Calculated properties

At the PET-MAD-S 1.6 (machine-learned potential) level, Al3PAs2 [I-4m2] shows a bulk elastic modulus of 71 GPa.

According to rigid-ion Morse (force field), CaZnO2 [P3m1] has a bulk elastic modulus of 92 GPa.

At the PET-OMAD-S (machine-learned potential) level, InGa3Al2N6 [R3] shows a bulk elastic modulus of 175 GPa.

According to PET-MAD-S 1.6 (machine-learned potential), YSc4N5 [R-3m] has a bulk elastic modulus of 181 GPa.